Simulation summary

Within r2SCAN, the neutral Arᵢ defect in tetragonal Zn₄Se₂TeS (I4̄2m, #121) (simulation box of 32 atoms) is found to have a greatest distance moved by any host atom of 1.235 Å.